First-principles data

r2SCAN+rVV10+SOC run on ZnCuBa4(110) [P4/mmm, tetragonal], slab thickness = 11.3 Å (remark: doubtful: it includes the strain energy of another functional's geometry) finished: surface formation energy = 0.5 J m⁻²
r2SCAN run on Y2La2Ge2O(100) [I4/mmm, tetragonal], slab thickness = 11.3 Å finished: surface formation energy = 1.1 J m⁻²
r2SCAN run on Pb5SnS4Se2 [P-3m1], (10-10) surface, 10.9 Å film finished: surface formation energy = 0.4 J m⁻²
r2SCAN run on V2Ru2Ga [Cmcm], (010) surface, 10.6 Å film finished: surface formation energy = 3.3 J m⁻²
r2SCAN run on Pb2AgClBr4(100) [C2/m, monoclinic], slab thickness = 11.9 Å finished: surface formation energy = 0.3 J m⁻²
HSE12s run on Nb2NiGe2 [C2/m], (100) surface, 4.3 Å film (remark: doubtful: it includes the strain energy of another functional's geometry) finished: surface formation energy = 2.0 J m⁻²
vdW-DF2 run on InTi4SiC2(11-20) [P-6m2, hexagonal], slab thickness = 6.1 Å (remark: doubtful: it includes the strain energy of another functional's geometry) finished: surface formation energy = 1.9 J m⁻²
r2SCAN run on Ni2La2GeSi(11-20) [P-6m2, hexagonal], slab thickness = 8.1 Å finished: surface formation energy = 1.4 J m⁻²
r2SCAN run on Pd2Ca4N(100) [I4/mmm, tetragonal], slab thickness = 7.0 Å (remark: doubtful: it includes the strain energy of another functional's geometry) finished: surface formation energy = 0.7 J m⁻²
PBEsol run on InNiPdY(110) [F-43m, cubic], slab thickness = 4.6 Å finished: surface formation energy = 1.1 J m⁻²
r2SCAN run on CuAgLa2(110) [P4/mmm, tetragonal], slab thickness = 7.9 Å finished: surface formation energy = 0.9 J m⁻²
r2SCAN run on NbScB3(001) [Cmcm, orthorhombic], slab thickness = 10.9 Å finished: surface formation energy = 3.3 J m⁻²
r2SCAN+D3(BJ)-ATM run on α-V2O5 [Pmmn], (100) surface, 5.3 Å film finished: surface formation energy = 0.5 J m⁻²
r2SCAN+D3(BJ) run on In4GaAs2Sb3 [I-4m2], (100) surface, 4.4 Å film (remark: doubtful: it includes the strain energy of another functional's geometry) finished: surface formation energy = 0.5 J m⁻²
r2SCAN+rVV10 run on PtCoGe4(11-20) [R-3m, rhombohedral], slab thickness = 6.1 Å finished: surface formation energy = 1.3 J m⁻²
HSE06 run on TiAg2MgS4(100) [I-4, tetragonal], slab thickness = 14.1 Å finished: surface formation energy = 0.4 J m⁻²
HSE06 run on In2PtSc(001) [Cmcm, orthorhombic], slab thickness = 11.4 Å (remark: doubtful: it includes the strain energy of another functional's geometry) finished: surface formation energy = 1.3 J m⁻²
HSE06 run on sodium iodate (NaIO3) [Pnma, orthorhombic], (100) surface plane, slab thickness = 6.4 Å finished: surface formation energy = 0.3 J m⁻²
MACE-MPA-0 (machine-learned potential) run on Ir3Rh5 [P4/mmm], (110) surface, 3.8 Å film finished: surface formation energy = 2.4 J m⁻²
WC run on CsAsH2(010) [Cm, monoclinic], slab thickness = 11.9 Å (remark: doubtful: it includes the strain energy of another functional's geometry) finished: surface formation energy = 0.1 J m⁻²
MACE-MPA-0 (machine-learned potential) run on AlAg2Ti(110) [P4/mmm, tetragonal], slab thickness = 4.2 Å finished: surface formation energy = 1.1 J m⁻²
HSE06 run on PdIrBaO6(11-20) [P312, trigonal], slab thickness = 10.5 Å (remark: doubtful: it includes the strain energy of another functional's geometry) finished: surface formation energy = 1.1 J m⁻²
r2SCAN run on SnSrS3(11-20) [R-3, rhombohedral], slab thickness = 6.8 Å finished: surface formation energy = 0.3 J m⁻²
PET-OMat-S (machine-learned potential) run on Au4Sn2Bi3 [C2/m], (010) surface, 6.3 Å film finished: surface formation energy = 0.4 J m⁻²